DFT results

With r2SCAN+rVV10, we obtain for a free-standing (001) film of 6 cation layers cut from antipolar orthorhombic (Pbca) ZrO2 (indexed on a 10.1 × 5.3 × 5.1 Å cell, bare, doped with 2 Al for Zr and 1 O vacancy per 53 Å² cell, dopants in the second cation layer) (remark: not checked against measurements; includes a lasting rearrangement of the host) a solution energy (taking up corundum and giving off monoclinic ZrO2) of 0.671 eV per Al and a change on doping in the vacuum-level step (face near the dopants minus far face) of 1.09 eV.